orthorhombic Al6Re in Cmcm, Al excess of 0.2 at.% / r2SCAN + dilute-defect thermodynamics (remark: this method missed its lab check on diffusion in compounds; a lower path may exist; may depend on the cell's size) / effective activation energy for divacancy-mediated diffusion along the b axis at 300 °C (formation + migration): 4.67 eV